DFT results

formula  system  theory  remark  (2+/0) defect level below the bottom of the conduction band [eV]  (2+/0) defect level above the top of the valence band [eV]
self-trapped holes (a peroxide at charge +2) in amorphous InGaZnO4 (cooled at 3 K/ps)  on atoms within a few Å of an O site at the top of the valence band, originally bonded to Ga at 1.82 Å, Zn at 1.89 Å, Zn at 1.90 Å  r2SCAN  a learned potential made the glass; not checked against measurements, and a related check on crystals missed; one site in one model  1.55  0.01